Computed values

We ran LAK ΔSCF on r²SCAN geometries on a random atom in amorphous InGaZnO4 (defect-free) (remark: not checked against measurements; a learned potential made the glass) and found that its mean shift in O 1s core-electron binding energy (ΔCEBE) across 64 sites, measured from the oxygen average in the defect-free film is 0.02 eV, its Eb(O 1s, lowest of 64 sites) − Eb(O 1s, defect-free film mean) is -0.94 eV, its O 1s chemical shift with respect to the average O 1s binding energy in the defect-free film, highest of 64 sites is 1.10 eV, its 1-sigma scatter of the oxygen 1s core-electron binding energy shift (ΔCEBE) across 64 sites is 0.46 eV, its mean core-level binding-energy shift ΔEB of O 1s (5 sites bonded to 2 Ga and 1 Zn, zero at the O average of the defect-free film) is 0.39 eV and its average O 1s binding energy shift of the 6 O atoms coordinated by 2 In, 1 Ga and 1 Zn, with respect to the O average in the defect-free film is -0.03 eV.

We ran HSE06 ΔSCF on r²SCAN+rVV10 geometries on an O atom (in C10H12HfLaO3; bonded to H and Hf; accepting an H bond from O) of the adsorbed product of the step Hf-O-H* + LaCp3 → Hf-O-La(C5H5)2* + CpH (earlier: HfCl4 binds at O-H and loses Cl as HCl, then H2O replaces the grafted group's Cl with OH, releasing HCl (three times)) on hydroxylated α-cristobalite SiO2(101) (single silanols, 4.9 OH/nm²) (surface coverage 0.61 nm⁻²) (remark: not checked against measurements; the product may have lower forms) and found that its O 1s binding energy shift relative to O bonded to 2 H in gas-phase H2O is -2.26 eV.

We ran RPBE ΔSCF on r²SCAN+rVV10 geometries on an O atom (bonded to S, and to Ru of the surface; one of 2 alike) of intact adsorbed MeSO3H on clean (0001) surface of ruthenium (surface coverage 0.99 nm⁻²) (remark: not checked against measurements; at best metastable, as a reacted form is lower) and found that its core-level O 1s binding-energy shift (relative to O bonded to S in gaseous MeSO3H, after adding the adsorbate-free surface's work function) is -0.82 eV.

When an O atom (of a hydroxyl; neighbours In at 2.17 Å (which has 5 O), In at 2.29 Å (5 O), In at 2.38 Å (5 O); H at 0.972 Å; 0.97 Å from the defect) at an O vacancy holding two H (charge +2; as one H on metal and a hydroxyl; the missing O was bonded to 4 In; nearest metals In at 2.0 Å, In at 2.2 Å, In at 2.3 Å, In at 2.5 Å and Ga at 3.5 Å) in a-In–Ga–Zn–O with cation ratio In:Ga:Zn = 3:1:2 is calculated with r²SCAN ΔSCF (remark: a learned potential made the glass; includes a lasting rearrangement of the glass; without the cell's charged background, about 0.2 eV higher per unit of positive charge), the O 1s core-level binding energy shift relative to the O average in the defect-free film is 2.10 eV.